Compound & Symmetry & System & Theory & Remark & Result \\
\hline
Cs$_{4}$Mg$_{3}$H$_{10}$ & #64 & - & r2SCAN & - & rms atomic displacement of cesium per Cartesian direction at 0 K 0.049 angstrom; rms atomic displacement of magnesium per Cartesian direction at 0 K 0.061 angstrom; rms atomic displacement of hydrogen per Cartesian direction at 0 K 0.154 angstrom \\
Mg$_{3}$WO$_{6}$ & #14 & mobile electrons & HSE06+SOC & - & S at carrier concentration 1e+18 cm⁻³ and T = 600 K -729 μV/K; S at carrier concentration 1e+19 cm⁻³ and T = 600 K -531 μV/K; S at carrier concentration 1e+20 cm⁻³ and T = 600 K -335 μV/K; S at carrier concentration 1e+21 cm⁻³ and T = 600 K -152 μV/K \\
LaBiO$_{4}$ & #88 & free holes & r²SCAN+SOC & - & S at carrier concentration 1e+18 cm⁻³ and T = 900 K 862 μV/K; S at carrier concentration 1e+19 cm⁻³ and T = 900 K 668 μV/K; S at carrier concentration 1e+20 cm⁻³ and T = 900 K 470 μV/K; S at carrier concentration 1e+21 cm⁻³ and T = 900 K 273 μV/K \\
Ba3CaO4 & Amm2 & - & r2SCAN & signs depend on the cell's orientation & second-order nonlinear coefficient d$_{32}$ -2.42 pm/V; second-order nonlinear coefficient d$_{31}$ 1.98 pm/V; second-order nonlinear coefficient d$_{33}$ 0.74 pm/V \\